DFT results

zinc-blende BP, Ti-on-B substitution by DD-RSH-CAM (remark: a lower state may be missing; a charge may not be stable; a further charge may be stable; this method missed its lab check) → lower end of the stable charge-state range -1 e